DFT results

formula & system & functional & remark & stable charge across the gap of In0.5Ga0.5As [e] \\
\hline
interstitial O near the interface of Al2O3 on cation-terminated In0.5Ga0.5As(001) & 3.0 Å into the In0.5Ga0.5As from interface 2, the lower cation-terminated (001) face of In0.5Ga0.5As against Al2O3, bonded to 1 As + 1 Ga at charge 0, bonded to 2 Al + 1 Ga at charge -2 & HSE06 & one site in one model; shallow levels aren't counted & 0.00 \\